First-principles data

Crystal; Symmetry; Method; Remark; Result
Se8Ti3Zr; R-3m; r²SCAN+rVV10; -; "energy per unit area required to peel a layer from the bulk 18.3 meV/Å²; energy per atom required to isolate a layer from the bulk 69 meV per atom; interlayer binding energy for an energetically more favourable stacking 21.2 meV/Å²; work function of the layer 5.50 eV; single-layer thickness (outermost atoms, center to center) 3.09 Å"
BiNO4; Pcca; r²SCAN+rVV10; -; "energy per unit area required to peel a layer from the bulk 25.5 meV/Å²; energy per atom required to isolate a layer from the bulk 34 meV per atom; ionization potential of the 2D sheet 8.70 eV"
Te2W; P-6m2; r²SCAN+rVV10; -; "energy per unit area required to peel a layer from the bulk 20.2 meV/Å²; energy per atom required to isolate a layer from the bulk 73 meV per atom; interlayer binding energy for an energetically more favourable stacking 22.9 meV/Å²; ionization potential of the 2D sheet 4.88 eV"
Cl8Mg3Mn; R-3m; r²SCAN+U+rVV10; -; "energy per unit area required to peel a layer from the bulk 11.5 meV/Å²; energy per atom required to isolate a layer from the bulk 44 meV per atom; ionization potential of the 2D sheet 7.43 eV; monolayer electron affinity χ 2.79 eV"
H2Se2TeTh2; R-3m; r²SCAN+rVV10; -; "energy per unit area required to peel a layer from the bulk 17.1 meV/Å²; energy per atom required to isolate a layer from the bulk 36 meV per atom; interlayer binding energy for an energetically more favourable stacking 17.7 meV/Å²"
YSnOSe2; P4/nmm; r²SCAN+rVV10; -; "energy per unit area required to peel a layer from the bulk 24.0 meV/Å²; energy per atom required to isolate a layer from the bulk 36 meV per atom; monolayer density of states at the Fermi level 0.11 per eV per atom; work function of the layer 5.11 eV; single-layer thickness (outermost atoms, center to center) 11.92 Å"
CoNbTe2; P3m1; r²SCAN+rVV10; -; "energy per unit area required to peel a layer from the bulk 25.7 meV/Å²; energy per atom required to isolate a layer from the bulk 89 meV per atom; electrostatic potential step across the monolayer 0.57 eV; single-layer thickness (outermost atoms, center to center) 3.68 Å; strain ε of the layer when freed from the bulk 0.2 %"
DyGeI2Tm; R3m; r²SCAN+rVV10; 4f levels left out; "energy per unit area required to peel a layer from the bulk 14.4 meV/Å²; energy per atom required to isolate a layer from the bulk 43 meV per atom; electrostatic potential step across the monolayer 0.07 eV; single-layer thickness (outermost atoms, center to center) 7.03 Å"
CaClSeTl; R3m; r²SCAN+rVV10; -; "energy per unit area required to peel a layer from the bulk 18.2 meV/Å²; energy per atom required to isolate a layer from the bulk 68 meV per atom; electrostatic potential step across the monolayer 1.49 eV; single-layer thickness (outermost atoms, center to center) 4.90 Å"
Cr2NbSe6; C2/m; r²SCAN+rVV10; -; "energy per unit area required to peel a layer from the bulk 21.0 meV/Å²; energy per atom required to isolate a layer from the bulk 74 meV per atom; interlayer binding energy for an energetically more favourable stacking 24.2 meV/Å²; monolayer density of states at the Fermi level 0.31 per eV per atom; work function of the layer 5.84 eV"
PtSe6V2; C2/m; r²SCAN+rVV10; -; "energy per unit area required to peel a layer from the bulk 25.1 meV/Å²; energy per atom required to isolate a layer from the bulk 83 meV per atom; monolayer density of states at the Fermi level 0.19 per eV per atom; monolayer band overlap 0.57 eV; work function of the layer 5.17 eV"
C10H14MnO9; P-1; r²SCAN+rVV10; -; "energy per unit area required to peel a layer from the bulk 22.7 meV/Å²; energy per atom required to isolate a layer from the bulk 39 meV per atom; ionization potential of the 2D sheet 4.34 eV; monolayer electron affinity χ 1.43 eV"
Cl6Li2Re; R-3; r²SCAN+rVV10; -; "energy per unit area required to peel a layer from the bulk 12.2 meV/Å²; energy per atom required to isolate a layer from the bulk 45 meV per atom; ionization potential of the 2D sheet 7.06 eV"
BrEuHS; P6_3mc; r²SCAN+rVV10; -; "energy per unit area required to peel a layer from the bulk 15.1 meV/Å²; energy per atom required to isolate a layer from the bulk 68 meV per atom; exfoliation energy E_exf with the layer frozen at its bulk geometry 19.7 meV/Å²; electrostatic potential step across the monolayer 1.64 eV"
AuBS2; C2/c; r²SCAN+rVV10; -; "energy per unit area required to peel a layer from the bulk 15.6 meV/Å²; energy per atom required to isolate a layer from the bulk 66 meV per atom; ionization potential of the 2D sheet 5.69 eV"
Co3PdSe8; C2/m; r²SCAN+rVV10; -; "energy per unit area required to peel a layer from the bulk 37.7 meV/Å²; energy per atom required to isolate a layer from the bulk 137 meV per atom; exfoliation energy E_exf with the layer frozen at its bulk geometry 48.8 meV/Å²; interlayer binding energy for an energetically more favourable stacking 38.3 meV/Å²; monolayer density of states at the Fermi level 0.63 per eV per atom"
MnPS3; P-31m; r²SCAN+rVV10; -; "energy per unit area required to peel a layer from the bulk 15.7 meV/Å²; energy per atom required to isolate a layer from the bulk 50 meV per atom; interlayer binding energy for an energetically more favourable stacking 16.4 meV/Å²; ionization potential of the 2D sheet 6.19 eV; monolayer electron affinity χ 4.12 eV"
BrCoF; C2/m; r²SCAN+U+rVV10; -; "energy per unit area required to peel a layer from the bulk 14.6 meV/Å²; energy per atom required to isolate a layer from the bulk 49 meV per atom; ionization potential of the 2D sheet 6.82 eV; monolayer electron affinity χ 4.07 eV; single-layer thickness (outermost atoms, center to center) 3.19 Å"
Br2FTi; Immm; r²SCAN+U+rVV10; -; "energy per unit area required to peel a layer from the bulk 13.3 meV/Å²; energy per atom required to isolate a layer from the bulk 48 meV per atom; ionization potential of the 2D sheet 6.61 eV; monolayer electron affinity χ 4.90 eV"
Cl6LiNb2; C2/m; r²SCAN+rVV10; -; "energy per unit area required to peel a layer from the bulk 13.1 meV/Å²; energy per atom required to isolate a layer from the bulk 43 meV per atom; interlayer binding energy for an energetically more favourable stacking 16.0 meV/Å²; monolayer density of states at the Fermi level 0.06 per eV per atom; work function of the layer 5.21 eV"
In2S3; C2/m; r²SCAN+rVV10; -; "energy per unit area required to peel a layer from the bulk 19.4 meV/Å²; energy per atom required to isolate a layer from the bulk 48 meV per atom; ionization potential of the 2D sheet 6.98 eV; monolayer electron affinity χ 5.38 eV"
IrNbSe4; Cm; r²SCAN+rVV10; -; "energy per unit area required to peel a layer from the bulk 22.4 meV/Å²; energy per atom required to isolate a layer from the bulk 79 meV per atom; electrostatic potential step across the monolayer 0.06 eV"
Br4LiPu; P2/m; r²SCAN+rVV10; -; "energy per unit area required to peel a layer from the bulk 11.2 meV/Å²; energy per atom required to isolate a layer from the bulk 55 meV per atom; ionization potential of the 2D sheet 6.11 eV; monolayer electron affinity χ 5.05 eV"
C12H10Br2FeN2O6; P2_1/c; r²SCAN+rVV10; -; "energy per unit area required to peel a layer from the bulk 17.3 meV/Å²; energy per atom required to isolate a layer from the bulk 18 meV per atom; ionization potential of the 2D sheet 3.92 eV; monolayer electron affinity χ 2.99 eV"
As3I7Se; Cm; r²SCAN+rVV10; -; "energy per unit area required to peel a layer from the bulk 15.2 meV/Å²; energy per atom required to isolate a layer from the bulk 79 meV per atom; electrostatic potential step across the monolayer 0.08 eV"
At2O15S4; P1; r²SCAN+rVV10; -; "energy per unit area required to peel a layer from the bulk 19.6 meV/Å²; energy per atom required to isolate a layer from the bulk 68 meV per atom; electrostatic potential step across the monolayer 0.15 eV"
P2S8Ti3; P-3m1; r²SCAN+rVV10; -; "energy per unit area required to peel a layer from the bulk 12.6 meV/Å²; energy per atom required to isolate a layer from the bulk 40 meV per atom; interlayer binding energy for an energetically more favourable stacking 20.3 meV/Å²; monolayer density of states at the Fermi level 0.32 per eV per atom"
SnTaSe4; C2/m; r²SCAN+rVV10; -; "energy per unit area required to peel a layer from the bulk 19.3 meV/Å²; energy per atom required to isolate a layer from the bulk 80 meV per atom; monolayer density of states at the Fermi level 0.52 per eV per atom; work function of the layer 5.36 eV; single-layer thickness (outermost atoms, center to center) 3.09 Å"
AlGaS3; C2/m; r²SCAN+rVV10; -; "energy per unit area required to peel a layer from the bulk 17.7 meV/Å²; energy per atom required to isolate a layer from the bulk 38 meV per atom; ionization potential of the 2D sheet 7.10 eV; monolayer electron affinity χ 4.60 eV"
AsCl6HgLi; C2; r²SCAN+rVV10; -; "energy per unit area required to peel a layer from the bulk 21.9 meV/Å²; energy per atom required to isolate a layer from the bulk 91 meV per atom; exfoliation energy E_exf with the layer frozen at its bulk geometry 32.7 meV/Å²"
MnTaSe4; P2/m; r²SCAN+rVV10; -; "energy per unit area required to peel a layer from the bulk 21.3 meV/Å²; energy per atom required to isolate a layer from the bulk 79 meV per atom; interlayer binding energy for an energetically more favourable stacking 21.6 meV/Å²; monolayer density of states at the Fermi level 0.32 per eV per atom; work function of the layer 5.30 eV"
AsIMgSr; R-3m; r²SCAN+rVV10; -; "energy per unit area required to peel a layer from the bulk 11.4 meV/Å²; energy per atom required to isolate a layer from the bulk 25 meV per atom; interlayer binding energy for an energetically more favourable stacking 11.7 meV/Å²"